Simulation summary

Sb2S3 [P-1, no. 2], substitutional Br impurity at the S site (site 1 of 6), substituted fraction x = 1/24; rVV10; substitutional energy 0.29 eV
MgAg2TiSe4(100) [I-4, no. 82], 8.9-Å-thick slab; HISS; ionization potential (IP) 6.81 eV
HfPdSi [Pnma], Sc substituting for Hf, 1 in 8; DFT-HSE06 (remark: doubtful: it includes the strain energy of another functional's geometry); substitutional energy 0.00 eV
ordered Sn0.25Ge0.75Te [Pm, no. 6], substitutional Al impurity at the Ge site (site 2 of 3), substituted fraction x = 1/12; DFT-r2SCAN (remark: doubtful: it includes the strain energy of another functional's geometry); substitutional energy -0.12 eV
TaPt9Ga2 [P4/mmm, no. 123]; DFT-r2SCAN; lattice parameter a 3.940 Å; unit-cell edge length c 11.75 Å
Ca2ZnNSb [P4/mmm], neutral N vacancy, 30-atom cell; DFT-r2SCAN; mean density of states in a window of roughly ±0.4 eV centred on E_F 0.145 states/eV per atom
CdZn5Te6 [P3m1, no. 156], neutral Zn interstitial, 36-site supercell, all Δμ = 0 relative to the elemental phases; DFT-r2SCAN; formation enthalpy 2.02 eV
Sc2SiSe [R-3m], (11-20) surface, 7.6 Å film; DFT-r2SCAN; surface energy 1.33 J m⁻²